Calculated properties

Crystal & System & Functional & Deformation energy of the surface [eV] & Deformation energy of the adsorbate [eV] & Interaction energy of the deformed adsorbate and surface [eV] & Nonlocal dispersion term of the adsorption energy [eV] \\
\hline
1,4-di-tert-butyl-1,4-diazabutadiene adsorbed on α-cristobalite SiO2(101) with 4.9 single silanols per nm² & 0.61 intact molecules per nm² & r²SCAN+rVV10 & 0.27 & 0.05 & -1.43 & -0.49 \\